DFT results

We ran PBEsol + defect scattering theory on off-center Co on Sc's site in Al3Sc (space group Pm-3m) (remark: not checked against measurements; it's magnetic in only some functionals) and found that its specific residual resistivity (dilute limit) is 26.6 μΩ cm per at.%.

We ran r2SCAN + defect scattering theory on the point defect Cl_Ni in orthorhombic Ni₅Al₃ (space group Cmmm) (Ni site at Wyckoff position 4e, cell with a < b) (remark: not checked against measurements) and found that its Δρ0,avg/c in the dilute limit is 44.7 μΩ cm per at.%, its specific residual resistivity along the a axis (dilute limit) is 35.3 μΩ cm per at.%, its specific residual resistivity along the b axis (dilute limit) is 63.0 μΩ cm per at.% and its c-axis residual resistivity per atomic percent in the dilute limit is 35.8 μΩ cm per at.%.

We ran RPBE + defect scattering theory on the point defect Co_Ru in hexagonal Ru (space group P6₃/mmc) (remark: it's magnetic in only some functionals) and found that its Δρ0,avg/c in the dilute limit is 1.04 μΩ cm per at.%.

When Hf on Al's site in HfAl (space group Cmcm) is calculated with LAK + defect scattering theory (remark: not checked against measurements), the Δρ0,avg/c in the dilute limit is 30.6 μΩ cm per at.%.

When V on Ir's site in Ir (space group Fm-3m) is calculated with PBEsol + defect scattering theory (remark: spin-orbit coupling would change it), the specific residual resistivity (dilute limit) is 2.17 μΩ cm per at.%.

When Ge on Au's site in Au (space group Fm-3m) is calculated with LAK + defect scattering theory, the specific residual resistivity (dilute limit) is 5.91 μΩ cm per at.%.

We ran r2SCAN + defect scattering theory on Ar on Rh's site in Rh (space group Fm-3m) and found that its specific residual resistivity (dilute limit) is 3.99 μΩ cm per at.%.

We ran r2SCAN + defect scattering theory on Sb on Si's site in TiSi2 (space group Fddd) (with a the shortest axis and c the longest) (remark: not checked against measurements) and found that its Δρ0,avg/c in the dilute limit is 1.37 μΩ cm per at.%, its specific residual resistivity along the a axis (dilute limit) is 1.35 μΩ cm per at.%, its specific residual resistivity along the b axis (dilute limit) is 1.17 μΩ cm per at.% and its c-axis residual resistivity per atomic percent in the dilute limit is 1.60 μΩ cm per at.%.

When the point defect Tiᵢ in cubic CoSi₂ (space group Fm3̄m) is calculated with LAK + defect scattering theory (remark: not checked against measurements), the specific residual resistivity (dilute limit) is 5.51 μΩ cm per at.%.

When the point defect Alᵢ in cubic Al₃Zr (space group Pm3̄m) is calculated with PBEsol + defect scattering theory (remark: not checked against measurements; another form may be the real one), the specific residual resistivity (dilute limit) is 12.3 μΩ cm per at.%.

When P on Ni's site in NiSi2 (space group Fm-3m) is calculated with PBEsol + defect scattering theory (remark: not checked against measurements; the real crystal may never be dilute in its defects), the specific residual resistivity (dilute limit) is 26.4 μΩ cm per at.%.

When the point defect Nᵢ in tetragonal W₅Si₃ (space group I4/mcm) is calculated with RPBE + defect scattering theory (remark: not checked against measurements; spin-orbit coupling would change it), the Δρ0,avg/c in the dilute limit is 40.8 μΩ cm per at.%.